Simulation summary

rock-salt ScBi [Fm3̄m], (110) surface, thickness t = 6.3 Å by PET-OMAD-S (machine-learned potential) -> γ_surf 1.05 J m-2
CsNiCl3-type CsCdBr₃, (101̄0) surface, thickness t = 6.6 Å by RPBE -> conduction band minimum below the vacuum level 2.34 eV